First-principles data

Formula; Case; Functional; Remark; Energy of the transition state less that on the clean surface, both relative to the gas [eV]
conversion of adsorbed Mo(acac)3 into adsorbed Mo(acac)2 plus adsorbed acac on Mo(110) covered beforehand with 3.4 C2H5 per nm²; 1.75 nm² cell, acac: acetylacetonate; rev-vdW-DF2; "this method missed its lab check on clean surfaces' barriers; it binds differently on the clean surface"; 2.19
decomposition of surface-bound CH3CH2I to surface-bound CH2CH2I and H on Ru(0001) with 2.0 coadsorbed CH2CHCHCH2 per nm²; in-plane cell area 1.02 nm²; optB88-vdW//rev-vdW-DF2; "the same calculation in rev-vdW-DF2 missed its lab check on clean surfaces' barriers; the saddle is mainly another motion than the bond's breaking; the clean surface's value is doubtful; further bonds break past the saddle; the top lies below the separated reactants or products"; 0.15